With LDA, we obtain for Ca₄Ir₄Ru₃Au in P2/m (remark: doubtful: it includes the strain energy of another functional's geometry) a CaIrAu–CaIrRu mixing energy (Imma endmembers as reference) of -13.68 meV atom⁻¹.